First-principles data

r²SCAN predicts that VCo3In2 [P4/mmm, #123] has an interband ε2 (3 eV) of 17 and an interband ε2 (5 eV) of 12.